According to HISS+SOC, MoPtSi [Cmmm] has a calculated VBM–CBM gap of 0.00 eV.
At the r2SCAN level, PdCu2Al3 [P4/mmm] (-1.6% biaxial strain in the (001) plane) shows a V/N of 13.3 Å^3/atom.
At the PBEsol level, Ba2P2O5 [P4/mmm] shows a V/N of 13.5 Å^3/atom.
At the r2SCAN level, HfPdNiAl [P-3m1] shows a R(589 nm) of 39.10 %, a real refractive index (589 nm) of 2.794, an imaginary refractive index (589 nm) of 1.990, a real refractive index (193 nm) of 1.512 and an imaginary refractive index (193 nm) of 2.069.
At the optPBE-vdW level, Na2PtS2 [Immm] (+0.8% uniaxial strain along [010]) shows a hole effective mass (harmonic mean over directions) of 1.226 m₀, an energy difference ΔE with respect to the unstrained lattice of 0.212 meV atom⁻¹ and a uniaxial stress σ (positive in tension) of 0.568 GPa.
At the r²SCAN+rVV10 level, Ti4CoAg3 [P4/mmm] shows a net magnetic moment μ of 0.51 Bohr magnetons per atom.
According to HSE06, K2MnCl4Br2 [I4/mmm] (+2.4% uniaxial strain along [001], other dimensions held) has a largest on-site spin moment of 3.131 μB.
At the PET-OMAD-S+D3(BJ) (machine-learned potential) level, Sr6N2BiSb [Fm-3m] shows an E_f of -1.09 eV per atom.
According to LDA, TiV2AlC2 [P63/mmc] has an E_f of -0.71 eV per atom.
According to PBEsol, YGaO3 [Imma] has a lowest zone-center optical phonon frequency (negative if imaginary) of -68.99 cm⁻¹, a ⟨ε∞⟩ of 4.606 and a direction-averaged n(0) of 2.146.
According to HSE06, Y4IrNi3 [I4/mmm] has a density of electronic states g(E) within roughly 0.4 eV on either side of the Fermi level of 0.492 states/eV per atom.
According to rev-vdW-DF2, W3As4 [I4/mmm] has a density of electronic states g(E) within roughly 0.2 eV on either side of the Fermi level of 0.558 states/eV per atom.
At the r2SCAN level, Cr4Ga [I4/m] shows a crystallographic density Dx of 7.820 g cm⁻³, an avg. NN distance rNN of 2.448 Å, a lattice parameter along the a axis of 6.390 Å, a unit-cell parameter c of 2.888 Å and an average nearest-neighbor distance at the 14-coordinate Ga site of 2.666 Å.
At the r2SCAN level, W2B [I4/mcm] (+5.4% shear strain between [001] and [100]) shows an avg. NN distance rNN of 2.337 Å, a shortest B–neighbor distance in the first coordination shell of 2.337 Å and a d_max from B to its first coordination shell of 2.432 Å.
According to PBEsol, TiRh7 [Fm-3m] (+1% biaxial strain in the (110) plane) has an energy difference ΔE with respect to the unstrained lattice of 4.966 meV atom⁻¹ and an avg. in-plane stress (+ = tension) of 5.699 GPa.
According to PBEsol, MgCrRh2 [P4/mmm] has an elastic modulus C12 of 118.6 GPa, an elastic modulus C13 of 147.3 GPa, an elastic modulus C33 of 165.8 GPa, an elastic modulus C44 of 110.1 GPa, a largest on-site spin moment of 1.989 μB and a Voigt-Reuss-Hill Poisson ratio ν_VRH of 0.325.